{"formula": "SrCaGa4O8", "sg": "Imm2", "xc": "r²SCAN", "mean Bader atomic volume of strontium [Å3]": 18.5, "mean Bader atomic volume of calcium [Å3]": 11.9, "mean Bader atomic volume of gallium [Å3]": 8.8, "mean Bader atomic volume of oxygen [Å3]": 15.4}
{"formula": "ordered Hf0.5Zr0.5PdCuGa", "sg": "P-4m2, No. 115", "xc": "r²SCAN", "electronic DOS at the Fermi energy [per eV per atom]": 0.33}
{"formula": "cobalt phosphosulphide (CoPS)", "sg": "P213, No. 198", "xc": "r²SCAN", "cell volume per atom [Å3/atom]": 13.2}
{"formula": "PdRu2Ta", "sg": "P4/mmm, No. 123", "xc": "r²SCAN", "cell volume per atom [Å3/atom]": 14.7}
{"formula": "TiNa2O2F", "sg": "C2/m, No. 12", "xc": "r2SCAN+U", "distance to the convex hull [meV per atom]": 5, "ρ [g/cc]": 3.55}
{"formula": "Au6CuMg", "sg": "P4/mmm, No. 123", "xc": "r²SCAN", "L* (CIELAB colour)": 82, "CIE 1976 a* coordinate": 18, "color parameter b*": 12, "C* value in CIELAB color space": 22}
{"formula": "RuLaRa2O6", "sg": "Fm-3m, No. 225", "xc": "r²SCAN", "mean Bader atomic volume of radium [Å3]": 26.3, "mean Bader atomic volume of lanthanum [Å3]": 17.2, "mean Bader atomic volume of ruthenium [Å3]": 9.7, "mean Bader atomic volume of oxygen [Å3]": 13.7}
{"formula": "SmMg2Cu9", "sg": "P63/mmc", "xc": "r²SCAN", "intensity reflection coefficient at 450 nm [%]": 60, "intensity reflection coefficient at 550 nm [%]": 64, "intensity reflection coefficient at 633 nm [%]": 76, "intensity reflection coefficient at 650 nm [%]": 78}
{"formula": "Ca3SiO4Cl2", "sg": "P21/c, No. 14", "xc": "r²SCAN", "EFG V_zz (Si) [×10²¹ V/m²]": 1.82, "silicon electric field gradient (EFG) asymmetry parameter": 0.32}
{"formula": "Ag5Y4La", "sg": "P4/mmm, No. 123", "xc": "r²SCAN", "bulk modulus K [GPa]": 68}
{"formula": "Be2Ru2Sc", "sg": "P4/mbm, No. 127", "xc": "r²SCAN", "average Sc Bader charge [e]": 1.52, "average Ru Bader charge [e]": -2.11, "average Be Bader charge [e]": 1.36}
{"formula": "SnPt4Rh4", "sg": "I4/mmm, No. 139", "xc": "r²SCAN", "plasma frequency [eV]": 5.51, "square root of the mean-square Fermi velocity [×10⁵ m/s]": 4.11, "interconnect figure of merit ρλ [×10⁻¹⁶ Ω m²]": 7.12, "minimum plasma frequency [eV]": 5.41, "Drude plasma energy (maximum over directions) [eV]": 5.70, "resistivity × MFP along the best axis [×10⁻¹⁶ Ω m²]": 6.96}
{"formula": "ReTmBa2O6", "sg": "Fm-3m, No. 225", "xc": "r²SCAN", "bare conduction-electron plasma energy E_p [eV]": 1.86, "lowest volume plasmon energy E_p [eV]": 0.93, "width of the transparency window above the plasmon [eV]": 2.52, "solar absorptance α_s (opaque) [%]": 83, "luminous transmittance T_lum for a 10 nm thin film [%]": 96, "mean imaginary part of the interband dielectric function from 800 to 2500 nm": 0.13}
{"formula": "MnMgCaO4F", "sg": "C2/c, No. 15", "xc": "r2SCAN+U", "magnitude of e²qQ/h at the Mg site [MHz]": 7.72, "Mg NQR frequency ν_NQR (highest line) [MHz]": 2.28, "EFG V_zz (Mn) [×10²¹ V/m²]": 2.11, "manganese electric field gradient (EFG) asymmetry parameter": 0.14, "magnitude of e²qQ/h at the Mn site [MHz]": 16.8, "Mn NQR frequency ν_NQR (highest line) [MHz]": 5.02}
{"formula": "AgNi3Sr2Sb4", "sg": "P-4m2, No. 115", "xc": "r²SCAN", "5p-projected electron count per Sb site in the occupied bands": 4.0, "occupied Sb 5p band centre relative to E_F [eV]": -3.29}
{"formula": "Mo3Zr2Si4", "sg": "P21/c, No. 14", "xc": "r²SCAN", "interband ε_2 at 3 eV": 14, "interband ε_2 at 5 eV": 11}